First-principles data

With PBEsol, we obtain for Mg2TeSe [P4/mmm] (remark: doubtful) a mean electronic relative permittivity of 7.816 and a long-wavelength refractive index (mean over directions) of 2.796.
Calculations on orthorhombic CaMgSe2 [Cmcm] with PBEsol yield a mean electronic relative permittivity of 5.761 and a long-wavelength refractive index (mean over directions) of 2.400.